formula	case	theory	remark	zero-point energy contribution to the forward reaction barrier for hydrogen (¹H) [eV]	zero-point energy correction to the forward activation energy, with deuterium [eV]	ZPVE correction to the reverse reaction barrier with H [eV]	zero-point correction to the reverse barrier with deuterium [eV]	reaction ZPE change, products minus reactants, with ¹H [eV]	reaction-energy shift from zero-point motion for ²H [eV]
a regular C-O bond near the interface of SiO2 on 4H-SiC(1-100)	0.4 Å into the amorphous SiO2 from interface 1, total charge 0, reaction: C-O + H2O → C-OH + H-O	r2SCAN	one path at one site in one model; may include a change elsewhere in the stack; the reactants have a lower arrangement; the products have a lower arrangement; only H's modes are counted, with one too many at the saddle; not checked against measurements	-0.040	-0.028	-0.024	-0.017	-0.016	-0.011
threefold-coordinated Ga atom with one dangling bond and three N neighbours, near the interface between SiO2 and the polar faces of Al0.25Ga0.75N	0.6 Å into the Al0.25Ga0.75N from interface 1, the metal face, (0001), of Al0.25Ga0.75N against SiO2, total charge 0, reaction: among the atoms of Ga• + H2S, a step that breaks Ga-O and S-H and forms Al-S, Ga-O and O-H	r2SCAN	one path at one site in one model; a more direct path may be much lower; only H's modes are counted; not checked against measurements	-0.151	-0.106	-0.221	-0.156	0.070	0.050
Si•(Si₂Ge) dangling bond near the SiO2/Si0.75Ge0.25(110) interface with the Si0.75Ge0.25 held to the Si in-plane lattice	0.8 Å into the Si0.75Ge0.25 from interface 2, total charge +1, reaction: Si-H + H in a bond of the channel → bare Si + H2	r2SCAN	one path at one site in one model; the reactants have a lower arrangement; only H's modes are counted; the same calculation in HSE06 missed its lab check	-0.084	-0.059	-0.046	-0.033	-0.037	-0.026
V_O near the a-HfO2/a-SiO2 interface, model 2	5.3 Å into the amorphous SiO2 from interface 1, total charge 0, reaction: Si-Si + H2 → Si-H + H-Si	r2SCAN	one path at one site in one model; only H's modes are counted; not checked against measurements	0.036	0.026	-0.109	-0.077	0.145	0.103
an O dangling bond (backed by one Si) near the interface of SiO2 on Si(110)	5.7 Å into the amorphous SiO2 from interface 1, total charge 0, reaction: O-H → bare O + H on a nearby anion	r2SCAN	one path at one site in one model; only H's modes are counted; not checked against measurements	-0.101	-0.071	-0.112	-0.079	0.011	0.008